Calculations on Mg₂CrN₃ [Cmc2₁, #36] with DFT (r2SCAN) yield a bulk modulus of 101 GPa. Calculations on TiNbNi₁₄ [P4/mmm, #123] with DFT (r2SCAN) yield a nearest neighbours (Ni–Ni) of 2.46 Å, a nearest neighbours (Nb–Ni) of 2.51 Å and a nearest neighbours (Ti–Ni) of 2.51 Å. Calculations on Ti2Ni3Pt3 [Pmmm] with DFT (r2SCAN) yield a formation energy of -0.74 eV per atom. Calculations on Cs3Pb2CuF9 [C2/m] with r2SCAN+U yield a volume of 19.6 Å³ per atom.